First-principles data

1. ZrTi3Se8 (P-3m1): OFR2 (remark: doubtful: it includes the strain energy of another functional's geometry) energy of mixing ΔE$_{mix}$ (reference states: TiSe$_{2}$ and ZrSe$_{2}$, both in space group P$\bar{3}$m1) 15.42 meV atom⁻¹
2. TiZrSe$_{4}$ (P2/m, No. 10): RPA@r2SCAN energy of mixing ΔE$_{mix}$ (reference states: TiSe$_{2}$ and ZrSe$_{2}$, both in space group P$\bar{3}$m1) 22.52 meV atom⁻¹
3. TiZr$_{3}$Se$_{8}$ (P$\bar{3}$m1, No. 164): OFR2 (remark: doubtful: it includes the strain energy of another functional's geometry) energy of mixing ΔE$_{mix}$ (reference states: TiSe$_{2}$ and ZrSe$_{2}$, both in space group P$\bar{3}$m1) 13.93 meV atom⁻¹